Calculated properties

PbAl2Te4 (space group P4/nbm); AMSET without the carriers' screening of phonons (r²SCAN's bands fitted to HSE06's, with spin-orbit coupling); share of polar phonons in the pure crystal's scattering of electrons at 600 K 99 %; ratio of the best axis's peak power factor with electrons at 600 K by AMSET to the worst axis's at that doping 1.3; peak power factor with electrons at 600 K by AMSET along the best axis 3.8 μW/(cm K²); conductivity with 10¹⁹ electrons per cm³ at 600 K by AMSET 58 S/cm; mobility with 10¹⁹ electrons per cm³ at 600 K by AMSET 36 cm²/(V s)
tetragonal AgBO4Zn2 (space group I-42m); AMSET without the carriers' screening of phonons (r²SCAN's bands fitted to HSE06's, with spin-orbit coupling); share of polar phonons in the pure crystal's scattering of electrons at 600 K 96 %; ratio of the best axis's peak power factor with electrons at 600 K by AMSET to the worst axis's at that doping 1.1; peak power factor with electrons at 600 K by AMSET along the best axis 2.4 μW/(cm K²); conductivity with 10¹⁹ electrons per cm³ at 600 K by AMSET 36 S/cm; mobility with 10¹⁹ electrons per cm³ at 600 K by AMSET 23 cm²/(V s)
ZnAlPS (space group R3m); AMSET without the carriers' screening of phonons (r²SCAN's bands fitted to HSE06's, with spin-orbit coupling); share of polar phonons in the pure crystal's scattering of electrons at 600 K 96 %; ratio of the best axis's peak power factor with electrons at 600 K by AMSET to the worst axis's at that doping 1.2; peak power factor with electrons at 600 K by AMSET along the best axis 18.6 μW/(cm K²); conductivity with 10¹⁹ electrons per cm³ at 600 K by AMSET 62 S/cm; mobility with 10¹⁹ electrons per cm³ at 600 K by AMSET 38 cm²/(V s)
kesterite-type Cu2GeS4Zn; AMSET without the carriers' screening of phonons (r²SCAN's bands fitted to HSE06's, with spin-orbit coupling); share of polar phonons in the pure crystal's scattering of electrons at 600 K 90 %; ratio of the best axis's peak power factor with electrons at 600 K by AMSET to the worst axis's at that doping 1.8; peak power factor with electrons at 600 K by AMSET along the best axis 12.3 μW/(cm K²); conductivity with 10¹⁹ electrons per cm³ at 600 K by AMSET 116 S/cm; mobility with 10¹⁹ electrons per cm³ at 600 K by AMSET 72 cm²/(V s)